DFT results

Q: What does HSE06 give for BaSr3Mg2AsP3 (Cm)?
A: The calculated energy gap is 1.82 eV.